r²SCAN+rVV10 predicts that the reaction Al-O + CH3OH → Al-OCH3 + H-O of one molecule with one Al-O bond in LaAlO₃ with an amorphous structure (at one 1.72 Å bond picked for a low transition state, with the attacked Al bonded to 4 O, and the leaving O to 1 Al and 2 La at angles of 103° and 143° to the bond, at the transition state) (remark: a learned potential made the glass; other bonds change too; the attacked bond doesn't fully break; a higher saddle may lie on the way) has a partial charge of the attacked aluminum from Bader analysis of 2.48 e, a Bader effective charge of the departing O atom of -1.45 e, a Bader charge q of the O from the incoming molecule of -1.28 e and an AIM charge on the hydrogen atom being transferred of 0.66 e.

r²SCAN+rVV10 gives the reaction Al-O + HCl → Al-Cl + H-O of one molecule with one Al-O bond in amorphous Al3O3N (at one 1.7 Å bond picked for a low product, with the attacked Al bonded to 4 O, and the leaving O to 2 Al at an angle of 166° to the bond, before the molecule comes) (remark: a learned potential made the glass) a partial charge of the attacked aluminum from Bader analysis of 2.49 e and a Bader effective charge of the departing O atom of -1.64 e.